DFT results

Crystal	Space group	Case	Functional	Remark	Result
Al3Sc	Pm-3m	Ni migration by the vacancy mechanism, on Al's site, paired with a vacancy of Al, rich limits set by the pure elements or spontaneous vacancies, ignoring other compounds	optB86b-vdW on r2SCAN geometries	the same calculation in r2SCAN missed its lab check; diffusion in real samples may be far faster	Al-rich activation energy for diffusion via equilibrium vacancies 2.74 eV; Sc-rich activation energy for diffusion via equilibrium vacancies 2.10 eV
ZrN	Fm$\bar{3}$m	vacancy-mediated migration of Co, N-site species + V_N pair, chemical-potential range cut off by elemental precipitation or spontaneous vacancies, stability against other compounds not imposed	RPBE on r2SCAN geometries	the same calculation in r2SCAN missed its lab check; diffusion in real samples may be far faster	Zr-rich activation energy for diffusion via equilibrium vacancies 2.67 eV; N-rich activation energy for diffusion via equilibrium vacancies 4.64 eV
TaSi$_2$	P6$_2$22	Ta diffusion via vacancies, self-diffusion, μ limits set by elemental reference phases or by vacancy formation energy reaching zero, no competing compounds included	RPBE on r2SCAN geometries	the same calculation in r2SCAN missed its lab check; diffusion in real samples may be far faster	Ta-rich activation energy for diffusion via equilibrium vacancies 8.28 eV; Si-rich activation energy for diffusion via equilibrium vacancies 6.95 eV
Mo	Im$\bar{3}$m	vacancy-mediated migration of Na, on the Mo sublattice, in a pair with one Mo vacancy	optB86b-vdW on r2SCAN geometries	the same calculation in r2SCAN missed its lab check on differences between solutes	activation energy of diffusion with equilibrium vacancies 3.86 eV; extrinsic diffusion activation energy (fixed vacancy concentration) 0.97 eV